Computed values

m-ZrO2(001) with 7.5 bridging OH nm⁻², after Cl substitution of 0.9 OH nm⁻² (1.07 nm² supercell) was studied in r²SCAN+rVV10 (remark: from a provisional projection), where its mean Cl-Zr ICOHP for added chlorine bonded to 2 Zr equals -2.71 eV and its mean Cl-Zr bond order (ICOBI) for added Cl bonded to 2 Zr equals 0.43.